DFT-PBEsol gives the (100) surface of HfZrO4 in P21 (5.0 Å film) a specific surface energy of 1.58 J/m².